crystal	symmetry	case	functional	remark	result
NaBaCeAsO₆	F4̄3m, no. 216	(001) plane strained biaxially by -4.5%	PBE+D3	-	calculated minimum direct band gap 2.092 eV
Cs₂Pb₂I₃Br₃	Pmm2, no. 25	-	revPBE	-	average electron effective mass 0.43 mₑ
Ti₂Si₄C₅	R3̄m, no. 166	-	optB88-vdW	doubtful: it includes the strain energy of another functional's geometry	ΔEf -0.28 eV atom⁻¹
HfZrSe₂Te₂	P3̄m1, no. 164	(0001) plane strained biaxially by +1.5%	r²SCAN+D3(BJ)	-	D(E) averaged from about 0.2 eV below to about 0.2 eV above EF 0.204 states/eV per atom; strain-induced change in total energy 3.756 meV/atom; direction-averaged in-plane stress σip (positive for tension) 1.523 GPa